When VSSe (P3m1) is calculated with DFT-PBEsol, the density of states N(E) averaged over approximately E_F ± 0.4 eV is 0.600 states/eV per atom, the spin polarisation in the vicinity of the Fermi level is -10.88 % and the maximum spin magnetic moment on a single atom is 0.624 μB.
When a neutral interstitial oxygen atom in Cu3Au-type Pt3Pb (32-atom cell) is calculated with DFT-r2SCAN, the density of states N(E) averaged over approximately E_F ± 0.4 eV is 0.406 states/eV per atom.
When a neutral arsenic antisite on the molybdenum site (site 2 of 3) in NbMo3As4 (Pm, monoclinic) (under -1% of biaxial strain in the (001) plane (on the ordered crystal's own axes), 32-atom cell) is calculated with r²SCAN+rVV10, the density of states N(E) averaged over approximately E_F ± 0.4 eV is 0.492 states/eV per atom.
When Hg substituting for In in Mo6InAs (Pm-3) (1 in 4) is calculated with DFT (LDA), the density of states N(E) averaged over approximately E_F ± 0.4 eV is 0.517 states/eV per atom.